{"compound": "rhombohedral ordered AlP0.25As0.75", "space_group": "#160", "method": "PET-OMAD-S (machine-learned potential)", "volume per atom [A^3/atom]": 22.3}